Computed values

Crystal; Symmetry; Case; Theory; Remark; Result
NH2 on the Al/Cu-terminated η2-CuAl(001) surface, with a the longest and b the shortest cell axis; -; -; rev-vdW-DF2; -; "Bader charge on the adsorbate (net) -0.86 e; adsorption-induced work function shift Δφ for a surface area of 1.23 nm² per adsorbate -0.28 eV; maximum harmonic vibrational wavenumber of the adsorbate 3378 cm-1"
monoclinic HfO2; P21/c; S on O's site next to Zr on Hf's site, charge +1, spin 1/2, on the O site with 3 Hf at a mean 2.08 Å, about C1 symmetry, nucleus: Zr with 6 O at 2.04 to 2.23 Å and 1 S at 2.89 Å, part of the defect, 2.89 Å from the atom with the most spin; r²SCAN on HSE06 geometries; this charge is never the stable one; "⁹¹Zr quadrupole coupling constant CQ -50.0 MHz; Voronoi spin population of the atom 0.023 electrons"
gas-phase dissociation Ti(OtBu)4⁻ → Ti(OtBu)3 + OtBu⁻; -; -; ωB97M-V//ωB97X-D3(BJ); not checked against measurements; ΔE of dissociation at 0 K 2.99 eV
2H-aluminum nitride; -; pair made of a gallium atom occupying an aluminum lattice site and a zinc atom occupying an aluminum lattice site (GaAl–ZnAl), charge +1, spin 1, about Cs symmetry, nucleus: Ga with 4 N at 1.92 to 1.98 Å, part of the defect, 4.93 Å from the atom with the most spin; DD-PBE0 on HSE06 geometries; the isotropic part lacks core polarization; "Fermi contact term for ⁶⁹Ga -41.9 MHz; b(⁶⁹Ga) (axial hf term, A∥ = a + 2b) 1.34 MHz"
C-type yttrium oxide; -; pair made of an aluminum atom occupying an yttrium lattice site and interstitial oxygen (Al_Y–O_i), charge +1, spin 1/2, on the Y site with 6 O at a mean 2.28 Å, about C1 symmetry, nucleus: Y with 6 O at 2.22 to 2.36 Å, 2.32 Å from the atom with the most spin; r²SCAN on HSE06 geometries; "this charge is never the stable one; the isotropic part lacks core polarization"; "⁸⁹Y Fermi contact coupling a_iso 5.39 MHz; ⁸⁹Y dipolar hyperfine coupling constant T (A∥ = A_iso + 2T) 0.17 MHz"
N_O near the a-HfO2/a-InGa3Zn2O8 interface; -; 1.5 Å into the amorphous InGa3Zn2O8 from interface 1, at a site bonded to 2 Ga + 1 Hf, Fermi level at the VBM of amorphous InGa3Zn2O8, against N2 molecules and O2 molecules; r2SCAN meta-GGA; "one site in one model; includes a wider rearrangement of the stack; not converged with the cell's size; not checked against measurements"; ΔEf, charge state +1 2.42 eV
A-lanthanum oxide; -; manganese atom occupying a lanthanum lattice site (MnLa), charge +2, spin 1, about C3v symmetry, nucleus: Mn with 4 O at 1.68 to 1.73 Å, part of the defect and with the most spin; DD-PBE0 on HSE06 geometries; "transition-metal guests' couplings missed their lab check; the orbital term is left out, and may be large"; "isotropic ⁵⁵Mn HFC a_iso -98.8 MHz; A_aniso(⁵⁵Mn) (A∥ = A_iso + 2A_aniso) 46.5 MHz"
Pca2₁ HfO2 with 12.5% Ce on the cation sites; -; (111) film with εxx = εyy = -2% in the film plane, one Hf28Ce4O64 SQS supercell, all polar units switched together via the tetragonal phase; DFT-LDA; "the same calculation in r2SCAN+rVV10 missed its lab check; the tetragonal structure is distorted; real films switch at far lower fields"; "intrinsic Ec from the steepest slope of the path (forward) 13.9 MV/cm; intrinsic coercive field from the maximum slope of the switching path, backward 11.8 MV/cm"
α-quartz SiO2(0001) surface with a geminal silanol density of 9.7 nm⁻²; -; ordered monolayer of the aminosilane C10H16F9NSi (O-H* + R-SiMe2(NMe2) → O-SiMe2R* + HNMe2, R = 1H,1H,2H,2H-perfluorohexyl), molecular coverage 1.95 nm⁻², 2 per periodic cell; rev-vdW-DF2; -; "number of gauche defects in the chains 0 per cell; mean molecule–substrate bond count 1 per molecule; average Si–O bond length (molecule–surface) 1.71 Å"
ferroelectric Pca2_1 Hf0.5Zr0.5O2(001) film sandwiched between Ti-terminated TiN(111) electrodes under short-circuit conditions; -; film: 8 cation layers of ordered alloy, electrodes: rock-salt TiN strained to film, model: abrupt and single-domain, P reference: cubic fluorite, top interface: 1/2 O added per outermost cation, P direction: toward top; LDA on r²SCAN+rVV10 geometries; not checked against measurements; normal component of the electric field within the film (negative if directed against the polarisation) -1.5 MV/cm
cubic ordered Ga0.875Al0.125As; F-43m; indium atom occupying an aluminum lattice site (InAl), chemically ordered alloy, growth conditions giving the lowest formation energy, Δμ(In) = 0 eV, Δμ(Al) = -0.47 eV with respect to elemental In and Al; r²SCAN with HSE06 band edges; not checked against measurements; "defect formation energy ΔHD,q (q = 0, EF = EV) 0.17 eV; defect formation energy E^f for a mid-gap Fermi level 0.17 eV"
triclinic ordered GeSe0.75S0.25; P-1; nitrogen atom occupying a sulfur lattice site (NS), ordered alloy, elemental reference states for all atomic chemical potentials; r²SCAN+rVV10 with HSE06 band edges; not checked against measurements; "defect formation energy E^f for a mid-gap Fermi level 1.49 eV; defect charge state q (EF at midgap) -1 e"
h-boron nitride; P6_3/mmc; pair made of a carbon atom occupying a boron lattice site and a silicon atom occupying a boron lattice site (CB–SiB), at the measured lattice, charge +1, spin 1/2, about C1 symmetry, nucleus: N with 2 B at 1.41 to 1.44 Å and 1 Si at 1.68 Å, 1.68 Å from the atom with the most spin; HSE06 hybrid DFT; -; spin-up minus spin-down p occupation in the atom's PAW sphere 0.043 electrons
OH* + * → H* + O* on Ir(100), with * a surface site; -; -; r²SCAN+rVV10//rev-vdW-DF2; not checked against measurements; reaction energy with each species adsorbed separately 0.02 eV
the third transition state in the aqueous cleavage of the B-N bond of B(OH)2-NHBH2 (a cluster model of boron nitride) by water; -; "3 further explicit waters, in pure water, associative path; at this point: B-N breaks"; B3LYP-D4/C-PCM; -; "interatomic distance r(B-N) for the bond to the departing group 1.876 Å; absolute value of the imaginary frequency 215 cm-1"
CHF3 adsorbed on hydroxylated wurtzite ZnO(0001), with 5.6 bridging OH per nm²; -; coverage 0.92 per nm², intact; r²SCAN+rVV10; "the slab has an unscreened polarization field; a bond of the surface opens"; "Bader charge on the adsorbate (net, positive for electron loss) -0.06 e; shift in the local vacuum level above the surface upon adsorption 0.53 eV"
substitutional boron defect (B_C) near the SiO2-on-SiC interface (4H polytype, (11-20) plane); -; 2.2 Å deep in the 4H-SiC, measured from interface 1; r2SCAN meta-GGA; "one site in one model; includes a wider rearrangement of the stack; the same calculation in HSE06 missed its lab check"; thermodynamic charge-state transition energy (+1/-1) measured from the valence band top of 4H-SiC 0.75 eV
CH2 on the (101) face of Al/Cu-terminated θ-CuAl2; -; -; RPBE//rev-vdW-DF2; the same calculation in rev-vdW-DF2 missed its lab check; formation energy relative to CH4(g) and H2(g) 1.46 eV
H-covered Ge(001)-2×1; -; "reaction Ge2H6(g) + H* → GeH3* + GeH4(g) (exchange with a surface group; the molecule's Ge atom gives one of its own H atoms to the leaving group, and takes the surface's) at a surface Sn atom next to Ge, 2.56 nm² cell"; HSE06-D3(BJ)//r²SCAN+rVV10; "not checked against measurements; a lower path may exist; the path's product lies well above the lowest"; Ea,rev (from adsorbed products) 0.73 eV
initially unpassivated palladium (111) surface with oxygen adsorbed to an areal density of 1.3 atoms/nm²; -; reaction H2O(g) → O(surface) + H2(g), surface unit cell of 0.79 nm²; RPBE//r²SCAN+rVV10; "r2SCAN+rVV10 missed its lab check; its electronic state is in doubt; r2SCAN+rVV10's magnetism here may be an artefact"; average reaction energy from zero to this coverage 1.52 eV
heavily germanium-doped BAs (F-43m, 1.1×10²¹ dopant atoms/cm³ on 3.12% of the boron sites); -; periodic charge-neutral doping, pristine r2SCAN lattice constants, SOC not included; TASK on r²SCAN geometries; the same calculation in HSE06 missed its lab check; "optical effective mass of the undoped host in the rigid-band approximation at the same electron concentration 0.347 m0; unscreened intraband plasma energy ħω_p of the dopant-free host with the Fermi level rigidly shifted to the same electron density 2.13 eV"
AlN (wurtzite), Be content 4.17% and Sn content 4.17% of cation sites; -; zero stress, single Al44Be2Sn2N48 SQS, lowest-energy unconstrained switching path found, 48 f.u. reversed; r²SCAN+rVV10; -; "transition-state volume per cation 21.26 Å3; c/a ratio at the saddle point 1.615; calculated band-gap energy (at the transition state) 3.70 eV"
fluorinated (-111) facet of m-HfO2 carrying 18.3 F per square nanometre; -; "reaction HfBr3* + F* → Hf vacancy + HfFBr3(g) at a top Hf atom (originally bonded to 6 F; already out on the surface, 6.3 Å from its lattice site), surface: rebuilt, cell area: 1.31 nm²"; r²SCAN+rVV10; "not checked against measurements; the surface has many rebuilt forms, and lower ones may exist; the surface is metastable, as it has a lower form"; E_des(etch product) 2.60 eV
InAlP2 in the P-4m2 structure with 6.25% substitution of In by Cd (6.8×10²⁰ cm⁻³); -; chemically ordered alloy, periodic neutral impurities, r2SCAN lattice of the undoped host, spin-orbit coupling neglected; LAK on r²SCAN geometries; the same calculation in HSE06 missed its lab check; calculated doped-minus-undoped band gap difference using the host-like band edges -0.037 eV